Relaxed structures from a DFT study of these cases:
- N on O's site with added H near the interface of amorphous Al2O3 on ZnO(11-20)
- N on O's site near the interface of amorphous Al2O3 on ZnO(11-20)

They can include metastable forms and reference structures, such as a clean host or a free molecule. Learned potentials proposed many of the starting structures, and made any amorphous part.

A periodic cell (Al50HNO138Zn64, charge +4, net moment 2 μB), relaxed in HSE06:
254
Lattice="11.2082 0 0 0 10.4233 0 0 0 24.4161" pbc="T T T"
Zn 7.535 2.712 0.193
O 9.661 1.784 0.542
O 3.921 7.171 0.495
Zn 3.812 5.165 0.562
O 7.544 10.051 0.587
Zn 9.533 10.246 0.565
Zn 1.833 2.629 0.723
O 1.836 4.637 0.746
O 7.552 4.591 0.702
O 3.764 2.112 0.802
O 9.44 7.306 0.824
Zn 1.984 7.941 0.766
Zn 7.602 7.942 0.816
O 1.995 9.838 0.797
Zn 3.737 0.102 0.878
Zn 9.288 5.275 0.927
O 6.68 2.092 2.217
Zn 10.324 2.553 2.227
Zn 6.617 5.206 2.225
Zn 4.806 7.818 2.225
Zn 1.007 0.017 2.307
Zn 6.698 0.148 2.273
O 4.702 4.672 2.257
O 4.85 9.81 2.303
O 10.362 9.803 2.33
O 1.02 2.005 2.355
Zn 4.845 2.703 2.354
O 10.388 4.549 2.37
O 1.101 7.204 2.428
O 6.655 7.205 2.357
Zn 10.457 7.845 2.402
Zn 1.018 5.249 2.453
Zn 7.595 2.651 3.829
Zn 3.869 0.014 3.868
Zn 9.445 0.012 3.922
O 3.876 2.001 3.949
O 9.452 1.989 3.926
Zn 1.994 2.608 3.943
O 7.562 4.62 3.925
Zn 3.847 5.278 3.897
O 3.892 7.253 3.923
Zn 7.603 7.817 3.942
O 7.586 9.803 3.889
O 2.007 4.589 4.012
Zn 9.437 5.193 3.971
O 9.469 7.176 3.995
Zn 2.022 7.878 3.994
O 1.996 9.849 3.975
Zn 0.994 0.014 5.525
Zn 6.675 0.007 5.468
O 6.681 1.981 5.538
Zn 10.399 2.597 5.521
Zn 4.842 2.677 5.497
O 4.802 4.647 5.549
Zn 6.682 5.25 5.522
Zn 4.82 7.849 5.536
O 4.795 9.833 5.538
O 1.068 1.989 5.604
O 10.408 4.572 5.595
Zn 1.047 5.232 5.583
O 1.092 7.21 5.632
O 6.675 7.223 5.618
Zn 10.416 7.808 5.57
O 10.361 9.791 5.59
Zn 3.682 0.238 6.86
Zn 7.669 2.597 7.088
O 7.646 4.557 7.132
Zn 3.815 5.186 7.102
O 9.51 1.948 7.218
O 3.874 2.14 7.188
Zn 1.947 2.657 7.204
O 1.975 4.622 7.249
Zn 9.525 5.187 7.214
O 9.508 7.169 7.228
Zn 2.016 7.826 7.223
Zn 7.644 7.773 7.204
O 1.964 9.814 7.175
O 7.603 9.765 7.17
Zn 9.484 10.401 7.214
O 3.919 7.239 7.256
H 4.471 9.084 8.309
Zn 6.566 0.123 8.516
O 4.643 9.995 8.582
O 6.697 2.007 8.816
Zn 10.442 2.565 8.818
Zn 4.836 2.719 8.783
Zn 6.825 5.034 8.781
Zn 10.455 7.756 8.81
Zn 1.056 10.401 8.781
O 1.124 1.953 8.89
O 10.425 4.536 8.875
O 4.818 4.735 8.874
Zn 1.079 5.193 8.89
Zn 4.888 6.995 8.88
O 6.797 7.062 8.895
O 1.133 7.18 8.894
O 10.386 9.75 8.903
Zn 3.707 0.164 10.23
Zn 7.702 2.488 10.449
O 7.654 4.48 10.429
O 9.557 7.111 10.442
N 6.679 9.501 10.404
O 2.03 9.74 10.408
O 9.569 1.826 10.489
O 4.009 2.035 10.465
Zn 2.054 2.589 10.5
O 2.004 4.556 10.524
Zn 2.107 7.76 10.467
Zn 3.868 5.036 10.633
Zn 9.552 5.072 10.554
O 3.966 7.087 10.56
Zn 7.678 7.437 10.569
Zn 9.934 10.366 10.658
O 5.669 9.596 11.138
O 6.792 1.85 12.147
Zn 10.647 2.402 12.088
O 10.553 4.352 12.108
Zn 6.787 5.028 12.147
Zn 10.514 7.601 12.09
O 1.325 1.792 12.163
Zn 4.874 2.534 12.232
O 1.267 7.183 12.228
Zn 4.921 7.381 12.208
Zn 1.3 10.253 12.224
O 4.867 4.556 12.286
Zn 1.154 5.129 12.269
O 6.797 7.048 12.318
O 10.611 9.581 12.273
Zn 6.643 10.414 12.762
O 8.116 9.268 13.123
O 2.891 9.373 13.143
O 8.073 4.143 13.186
O 9.296 6.488 13.167
O 9.343 1.524 13.438
O 3.684 1.609 13.461
Al 7.833 2.485 13.519
O 2.438 4.208 13.45
O 3.735 6.779 13.565
Al 2.293 7.775 13.585
Al 9.722 4.819 13.702
Al 8.005 7.568 13.684
Al 2.158 2.463 13.776
Al 3.923 5.044 13.912
Al 9.601 9.924 13.989
Al 3.802 0.033 14.214
O 0.544 2.893 14.352
O 0.216 5.57 14.394
O 5.538 10.114 14.353
O 11.164 0.248 14.632
O 6.782 2.012 14.827
Al 10.407 1.931 14.885
O 9.76 8.289 14.884
O 4.918 4.194 15.035
O 1.292 8.151 15.025
O 9.537 3.676 15.125
Al 11.044 7.101 15.18
Al 1.303 4.352 15.311
O 7.449 7.2 15.3
O 8.577 0.058 15.512
Al 6.821 0.33 15.471
O 2.652 0.2 15.602
O 2.815 5.471 15.723
Al 1.028 9.828 15.738
O 2.506 2.872 15.76
Al 6.124 3.203 15.987
O 4.949 7.721 16.33
O 6.95 4.778 16.415
Al 3.692 4.039 16.532
Al 6.256 6.433 16.507
Al 8.774 7.568 16.521
O 10.229 1.804 16.644
O 10.294 6.605 16.682
Al 10.082 3.557 16.81
Al 3.223 1.442 16.916
O 4.692 2.524 16.909
O 0.443 4.367 16.904
Al 3.511 6.731 17.013
Al 9.521 0.168 17.112
O 6.331 10.391 17.075
O 0.02 9.766 17.205
O 7.269 2.546 17.334
O 4.721 5.438 17.473
O 1.808 6.821 17.717
O 8.928 8.892 17.712
Al 5.059 9.052 17.698
O 7.408 6.955 17.785
O 3.917 10.393 17.842
Al 7.532 4.188 17.948
Al 0.255 5.928 18.003
O 9.273 4.369 18.164
Al 7.019 1.12 18.308
O 2.134 1.502 18.385
O 2.983 3.96 18.373
O 3.966 7.819 18.505
O 8.707 0.731 18.638
Al 11.118 9.011 18.846
Al 7.706 8.298 18.9
Al 1.434 3.034 19.019
Al 4.57 4.508 19.014
O 10.739 7.276 19.133
Al 2.837 0.09 19.219
O 6.312 4.119 19.233
Al 2.407 7.648 19.178
O 6.204 9.208 19.181
O 1.653 9.21 19.301
O 10.953 2.411 19.391
O 0.586 4.747 19.421
Al 10.062 3.946 19.777
O 6.313 1.472 19.972
Al 9.736 1.271 20.081
O 10.421 9.951 20.165
O 8.684 2.802 20.259
O 2.145 6.669 20.52
O 8.185 7.764 20.485
Al 5.725 10.283 20.525
Al 7.017 3.109 20.579
O 4.095 4.792 20.675
Al 9.812 6.982 20.656
O 3.928 10.299 20.656
O 1.94 3.068 20.772
Al 2.209 4.876 20.754
O 9.558 5.239 20.898
O 6.846 4.406 21.779
O 11.03 7.686 21.77
O 10.134 1.175 21.931
O 6.67 9.651 21.858
Al 10.888 9.933 21.939
O 1.392 0.192 21.964
Al 5.236 5.101 22.029
Al 1.685 1.994 22.129
O 5.435 6.857 22.101
Al 7.093 7.787 22.109
Al 1.571 7.149 22.175
Al 3.129 10.125 22.336
O 1.779 5.311 22.404
Al 8.677 4.963 22.49
O 2.914 8.295 22.541
O 3.311 1.576 22.689
O 8.489 6.801 22.74
O 8.777 3.3 23.024
Al 10.123 2.282 23.319
O 0.683 2.757 23.412
O 4.577 4.182 23.417
Al 4.569 7.927 23.39
O 10.163 9.259 23.433
O 6.123 1.581 23.613
Al 4.553 2.408 23.634
O 10.275 5.327 23.599
Al 10.197 7.411 23.552
O 4.521 9.815 23.55
Al 6.36 10.161 23.607
Al 0.805 5.148 23.811
O 6.375 8.229 23.795
O 0.834 7.027 23.928

A periodic cell (Al50HNO138Zn64, charge +4, net moment 2 μB), relaxed in HSE06:
254
Lattice="11.2082 0 0 0 10.4233 0 0 0 24.4161" pbc="T T T"
Zn 7.529 2.701 0.188
O 9.652 1.777 0.536
O 3.912 7.159 0.482
Zn 3.806 5.153 0.563
O 7.536 10.041 0.581
Zn 9.525 10.239 0.561
Zn 1.828 2.618 0.719
O 1.83 4.625 0.738
O 7.547 4.58 0.694
O 3.759 2.101 0.799
O 9.433 7.295 0.818
Zn 1.978 7.93 0.758
Zn 7.597 7.931 0.799
O 1.988 9.827 0.79
Zn 3.731 0.091 0.882
Zn 9.283 5.265 0.921
O 6.675 2.08 2.207
Zn 10.318 2.543 2.22
Zn 6.607 5.193 2.214
Zn 4.794 7.806 2.211
Zn 1.003 0 2.305
Zn 6.687 0.136 2.266
O 1.011 1.989 2.346
O 4.697 4.656 2.256
O 6.644 7.192 2.333
O 4.841 9.798 2.308
O 10.355 9.794 2.325
Zn 4.838 2.688 2.355
O 10.381 4.539 2.365
Zn 1.013 5.236 2.447
O 1.09 7.19 2.414
Zn 10.451 7.837 2.392
Zn 7.588 2.643 3.817
Zn 3.857 0.001 3.885
Zn 9.447 0.006 3.921
O 3.87 1.986 3.942
O 9.446 1.983 3.92
Zn 1.989 2.585 3.934
O 7.559 4.611 3.918
Zn 3.844 5.239 3.911
O 3.882 7.217 3.892
Zn 7.596 7.813 3.901
O 7.586 9.798 3.882
O 2 4.564 3.999
Zn 9.435 5.187 3.966
O 9.457 7.171 3.986
Zn 2.019 7.853 3.979
O 1.986 9.824 3.972
Zn 6.662 0.014 5.45
Zn 1.014 0.001 5.536
O 6.677 1.988 5.535
Zn 4.803 2.622 5.529
Zn 10.408 2.593 5.505
Zn 6.647 5.229 5.497
Zn 4.796 7.828 5.501
Zn 10.432 7.806 5.543
O 4.803 9.804 5.523
O 1.064 1.975 5.596
O 4.788 4.6 5.567
O 10.402 4.568 5.592
Zn 1.063 5.19 5.589
O 1.079 7.171 5.605
O 6.661 7.205 5.576
O 10.361 9.786 5.592
Zn 3.767 0.014 7.019
Zn 7.684 2.63 7.049
Zn 7.7 7.829 7.041
O 7.631 4.616 7.146
O 3.879 1.987 7.197
O 9.504 1.956 7.201
Zn 1.987 2.598 7.191
O 2.006 4.571 7.237
Zn 3.852 5.215 7.156
Zn 9.528 5.196 7.207
O 3.887 7.192 7.18
O 9.506 7.179 7.215
Zn 1.995 7.794 7.193
O 1.94 9.775 7.187
O 7.583 9.804 7.172
Zn 9.474 10.41 7.208
Zn 6.48 0.238 8.465
O 4.733 9.815 8.662
O 6.713 2.131 8.811
Zn 10.457 2.536 8.796
Zn 4.763 2.653 8.783
O 10.445 4.506 8.836
Zn 6.684 4.845 8.752
Zn 4.711 7.824 8.784
Zn 10.454 7.772 8.803
Zn 1.039 10.389 8.787
O 1.128 1.941 8.892
O 4.792 4.634 8.86
Zn 1.106 5.171 8.856
O 1.124 7.16 8.877
O 10.357 9.761 8.91
O 6.76 7.42 8.958
H 6.945 8.35 9.184
Zn 3.73 0.112 10.133
O 7.625 4.712 10.43
O 9.62 7.042 10.42
O 2.019 9.738 10.4
N 6.902 9.725 10.387
O 9.545 1.867 10.489
O 3.987 1.984 10.472
Zn 7.69 2.532 10.47
Zn 2.068 2.595 10.496
O 2.034 4.572 10.507
Zn 9.653 5.006 10.528
Zn 3.895 5.15 10.533
O 3.985 7.174 10.489
Zn 2.081 7.763 10.455
Zn 7.744 6.926 10.681
Zn 9.849 10.374 10.657
O 5.887 9.609 11.108
O 6.783 1.896 12.148
Zn 10.653 2.385 12.093
O 10.582 4.34 12.11
Zn 10.509 7.612 12.08
O 1.325 1.799 12.162
Zn 4.834 2.531 12.205
Zn 1.181 5.136 12.238
O 1.263 7.188 12.222
Zn 4.907 7.412 12.161
Zn 1.296 10.259 12.193
O 4.808 4.559 12.257
Zn 6.696 4.98 12.276
O 10.591 9.591 12.257
O 6.764 7.008 12.375
Zn 6.642 0.016 12.776
O 8.102 4.128 13.137
O 9.274 6.488 13.132
O 2.885 9.385 13.138
O 8.101 9.275 13.154
O 9.341 1.514 13.434
O 3.678 1.624 13.473
Al 7.845 2.485 13.527
O 2.41 4.218 13.469
O 3.73 6.789 13.533
Al 2.291 7.787 13.574
Al 9.735 4.829 13.689
Al 8.004 7.575 13.699
Al 2.146 2.465 13.778
Al 3.902 5.057 13.906
Al 9.597 9.919 13.988
Al 3.795 0.043 14.211
O 0.53 2.89 14.354
O 0.197 5.578 14.391
O 5.53 10.127 14.355
O 11.159 0.242 14.631
O 6.786 2.014 14.827
Al 10.4 1.921 14.886
O 9.757 8.276 14.873
O 4.919 4.204 15.014
O 1.295 8.153 15.023
O 9.517 3.676 15.109
Al 11.049 7.107 15.189
Al 1.297 4.357 15.296
O 7.453 7.191 15.312
O 8.58 0.06 15.518
Al 6.822 0.329 15.471
O 2.646 0.205 15.602
O 2.815 5.482 15.711
Al 1.027 9.83 15.736
O 2.497 2.879 15.758
Al 6.116 3.204 15.982
O 4.95 7.722 16.328
O 6.944 4.774 16.414
Al 3.684 4.045 16.524
Al 6.252 6.431 16.511
Al 8.771 7.56 16.532
O 10.224 1.81 16.643
O 10.294 6.609 16.687
Al 10.075 3.565 16.795
Al 3.216 1.446 16.913
O 4.684 2.53 16.897
O 0.435 4.375 16.888
Al 3.508 6.736 17.009
Al 9.519 0.169 17.114
O 6.329 10.387 17.073
O 0.015 9.765 17.203
O 7.259 2.54 17.331
O 4.715 5.438 17.468
O 1.805 6.819 17.713
O 8.926 8.889 17.716
Al 5.056 9.054 17.695
O 7.404 6.949 17.792
O 3.915 10.397 17.839
Al 7.526 4.18 17.947
Al 0.254 5.925 18.001
O 9.267 4.365 18.156
Al 7.014 1.116 18.308
O 2.127 1.5 18.381
O 2.977 3.959 18.367
O 3.961 7.822 18.5
O 8.702 0.729 18.638
Al 11.112 9.007 18.843
Al 7.7 8.297 18.902
Al 1.428 3.028 19.018
Al 4.564 4.505 19.009
O 10.737 7.271 19.133
Al 2.832 0.088 19.215
O 6.305 4.114 19.229
Al 2.403 7.646 19.175
O 6.199 9.208 19.179
O 1.647 9.208 19.297
O 10.949 2.405 19.395
O 0.581 4.74 19.412
Al 10.056 3.941 19.77
O 6.306 1.469 19.971
Al 9.729 1.266 20.082
O 10.415 9.946 20.163
O 8.676 2.799 20.252
O 2.139 6.663 20.514
O 8.181 7.762 20.484
Al 5.717 10.28 20.523
Al 7.01 3.105 20.577
O 4.09 4.786 20.67
Al 2.207 4.87 20.75
Al 9.806 6.977 20.653
O 3.92 10.296 20.653
O 1.937 3.063 20.767
O 9.552 5.234 20.892
O 6.84 4.402 21.776
O 11.024 7.681 21.766
O 10.124 1.167 21.929
O 6.663 9.646 21.853
Al 10.88 9.927 21.936
O 1.384 0.189 21.961
Al 5.229 5.095 22.027
Al 1.678 1.99 22.125
O 5.427 6.851 22.092
Al 7.086 7.781 22.103
Al 1.565 7.142 22.17
Al 3.12 10.12 22.334
O 1.774 5.304 22.397
Al 8.671 4.956 22.486
O 2.906 8.29 22.533
O 3.304 1.571 22.686
O 8.482 6.794 22.736
O 8.768 3.292 23.015
Al 10.115 2.276 23.313
O 0.674 2.755 23.405
O 4.571 4.174 23.414
Al 4.56 7.92 23.382
O 10.158 9.251 23.43
Al 10.192 7.402 23.547
O 4.512 9.808 23.547
O 6.116 1.573 23.607
Al 4.547 2.4 23.632
O 10.268 5.317 23.592
Al 6.351 10.154 23.601
Al 0.798 5.134 23.803
O 6.365 8.222 23.786
O 0.827 7.015 23.921

A periodic cell (Al50HNO138Zn64, charge +4, net moment 2 μB), relaxed in HSE06:
254
Lattice="11.2082 0 0 0 10.4233 0 0 0 24.4161" pbc="T T T"
Zn 7.526 2.692 0.212
O 9.638 1.792 0.533
O 3.891 7.158 0.485
O 7.547 4.596 0.648
Zn 3.791 5.155 0.577
O 7.533 10.056 0.58
Zn 9.519 10.251 0.57
Zn 1.821 2.62 0.732
O 1.82 4.621 0.745
O 3.748 2.099 0.806
O 9.431 7.303 0.834
Zn 1.964 7.928 0.774
Zn 7.597 7.948 0.823
O 1.971 9.828 0.768
Zn 3.712 0.092 0.897
Zn 9.276 5.277 0.954
O 6.677 2.086 2.187
Zn 10.313 2.54 2.23
O 4.696 4.648 2.248
Zn 6.607 5.183 2.194
Zn 4.788 7.798 2.214
Zn 6.679 0.139 2.27
O 1.003 1.981 2.346
O 6.635 7.181 2.323
O 4.836 9.792 2.298
O 10.351 9.795 2.317
Zn 1 10.418 2.301
Zn 4.835 2.683 2.362
O 10.375 4.533 2.373
O 1.079 7.185 2.414
Zn 10.447 7.84 2.414
Zn 1.004 5.232 2.46
Zn 7.579 2.629 3.824
O 3.863 1.967 3.932
O 9.439 1.971 3.917
Zn 1.983 2.575 3.939
O 7.551 4.595 3.89
Zn 3.84 5.223 3.91
O 3.86 7.2 3.868
Zn 7.585 7.795 3.902
O 7.582 9.784 3.858
Zn 3.853 10.407 3.886
Zn 9.439 10.419 3.917
O 1.991 4.552 4.001
Zn 9.422 5.175 3.979
O 9.448 7.157 3.98
Zn 2.004 7.838 3.989
O 1.982 9.811 3.956
Zn 6.66 10.409 5.438
O 6.671 1.958 5.517
Zn 4.802 2.594 5.526
Zn 10.393 2.579 5.512
O 4.778 4.568 5.548
Zn 6.646 5.191 5.494
O 6.646 7.168 5.53
Zn 4.789 7.789 5.48
O 4.802 9.771 5.507
Zn 1.008 10.411 5.522
O 1.053 1.96 5.592
O 10.391 4.552 5.594
Zn 1.049 5.179 5.593
O 1.048 7.159 5.597
Zn 10.394 7.787 5.557
O 10.361 9.77 5.57
Zn 3.773 10.407 7.004
Zn 7.641 2.585 7.082
O 7.61 4.545 7.126
Zn 3.849 5.18 7.146
O 3.85 7.155 7.127
Zn 7.609 7.769 7.083
O 7.595 9.754 7.119
O 9.495 1.942 7.202
O 3.872 1.952 7.186
Zn 1.995 2.584 7.179
O 1.99 4.552 7.237
Zn 9.48 5.168 7.201
O 9.465 7.154 7.213
Zn 1.989 7.774 7.176
O 1.938 9.758 7.168
Zn 9.457 10.399 7.172
Zn 6.492 0.062 8.466
Zn 4.832 2.608 8.747
Zn 6.665 5.101 8.711
O 6.642 7.105 8.713
Zn 4.785 7.763 8.702
O 4.709 9.755 8.653
Zn 1.035 10.398 8.744
O 6.709 1.947 8.791
Zn 10.447 2.574 8.773
O 4.787 4.561 8.825
Zn 10.448 7.755 8.763
O 1.114 1.944 8.882
O 10.421 4.537 8.853
Zn 1.087 5.16 8.851
O 1.09 7.148 8.855
O 10.361 9.746 8.862
Zn 3.713 0.102 10.084
Zn 7.718 7.455 10.207
O 7.635 4.514 10.343
O 3.986 1.968 10.45
Zn 7.684 2.511 10.384
O 3.878 7.137 10.367
O 9.56 7.118 10.432
Zn 2.016 7.779 10.421
N 6.874 9.52 10.402
O 1.989 9.757 10.39
O 9.568 1.883 10.485
Zn 2.079 2.598 10.463
O 2.014 4.572 10.517
Zn 3.887 5.111 10.453
Zn 9.539 5.071 10.509
Zn 9.908 10.417 10.575
O 5.861 9.584 11.131
O 6.638 7.061 11.903
Zn 10.662 2.466 12.039
Zn 4.744 7.426 12.008
O 6.797 1.835 12.134
Zn 4.863 2.531 12.142
O 10.545 4.42 12.112
Zn 6.823 5.022 12.069
Zn 10.446 7.631 12.117
O 1.325 1.845 12.159
O 4.886 4.582 12.206
Zn 1.175 5.169 12.236
O 10.567 9.658 12.213
Zn 1.309 10.303 12.172
O 1.234 7.239 12.252
H 7.13 7.717 12.423
Zn 6.641 10.407 12.79
O 2.907 9.417 13.129
O 8.068 4.132 13.163
O 9.142 6.489 13.193
O 8.07 9.166 13.214
O 9.349 1.525 13.45
O 3.698 1.668 13.459
Al 7.821 2.478 13.488
O 2.455 4.272 13.459
O 3.764 6.806 13.511
Al 2.321 7.815 13.576
Al 9.701 4.851 13.703
Al 2.165 2.519 13.751
Al 4.002 5.053 13.805
Al 9.688 10.042 13.882
Al 3.808 0.088 14.204
Al 8.469 7.735 14.187
O 0.556 2.965 14.343
O 0.213 5.629 14.414
O 5.539 10.147 14.379
O 0.022 0.325 14.609
O 10.056 8.368 14.647
O 6.826 2.018 14.846
Al 10.437 1.988 14.876
O 4.948 4.256 15.023
O 9.545 3.715 15.133
O 1.432 8.187 15.096
Al 11.185 7.155 15.242
Al 1.323 4.402 15.309
Al 6.85 0.329 15.483
O 8.604 10.394 15.501
O 2.678 0.25 15.609
O 7.668 7.222 15.613
Al 1.058 9.878 15.736
O 2.517 2.919 15.753
O 2.813 5.526 15.766
Al 6.145 3.228 15.983
O 5.032 7.732 16.375
Al 3.706 4.087 16.509
O 6.966 4.793 16.483
O 10.209 1.809 16.625
Al 6.264 6.426 16.664
O 10.384 6.653 16.712
Al 10.086 3.566 16.82
Al 3.232 1.493 16.914
O 4.706 2.572 16.895
O 0.449 4.379 16.917
Al 3.516 6.763 17.026
Al 8.794 7.311 17
Al 9.515 0.152 17.097
O 6.357 10.394 17.091
O 11.197 9.741 17.175
O 7.276 2.538 17.343
O 4.73 5.47 17.514
Al 5.063 9.102 17.704
O 1.819 6.828 17.758
O 3.934 0.027 17.855
O 8.935 8.837 17.858
Al 7.531 4.146 18.011
Al 0.313 5.907 18.051
O 7.383 6.857 18.062
O 9.277 4.407 18.164
Al 7.018 1.126 18.335
O 2.109 1.51 18.363
O 2.982 3.961 18.37
O 3.951 7.88 18.491
O 8.709 0.72 18.625
Al 11.078 8.996 18.842
Al 1.432 3.036 19.022
Al 4.558 4.492 19.031
Al 7.659 8.347 19.048
Al 2.816 0.106 19.21
O 10.701 7.245 19.151
Al 2.413 7.675 19.206
O 6.168 9.245 19.216
O 6.289 4.084 19.263
O 1.625 9.223 19.279
O 10.94 2.425 19.379
O 0.593 4.744 19.452
Al 10.052 3.956 19.794
O 6.311 1.473 20.001
Al 9.733 1.272 20.073
O 8.661 2.808 20.213
O 10.411 9.95 20.164
O 2.138 6.676 20.53
Al 7.01 3.104 20.631
O 8.19 7.808 20.59
Al 5.683 10.309 20.568
O 4.08 4.798 20.685
Al 9.796 6.973 20.703
O 3.888 10.31 20.662
O 1.939 3.059 20.769
Al 2.203 4.875 20.767
O 9.533 5.234 20.922
O 6.827 4.422 21.797
O 11.022 7.688 21.78
O 10.119 1.179 21.915
O 6.639 9.654 21.877
Al 10.868 9.934 21.942
O 1.367 0.195 21.969
Al 5.216 5.106 22.047
Al 1.667 1.995 22.134
O 5.418 6.862 22.115
Al 1.554 7.143 22.192
Al 7.077 7.786 22.168
O 1.755 5.305 22.406
Al 3.097 10.126 22.356
Al 8.651 4.953 22.541
O 2.89 8.296 22.542
O 3.289 1.575 22.695
O 8.475 6.79 22.785
O 8.737 3.263 22.978
Al 10.101 2.283 23.31
O 0.66 2.765 23.403
O 4.55 4.178 23.42
Al 4.542 7.93 23.4
O 10.142 9.261 23.432
O 6.101 1.582 23.6
Al 4.532 2.405 23.643
O 10.252 5.288 23.613
Al 10.184 7.414 23.574
O 4.496 9.814 23.553
Al 6.333 10.167 23.621
Al 0.782 5.121 23.815
O 6.346 8.233 23.819
O 0.808 7.008 23.933
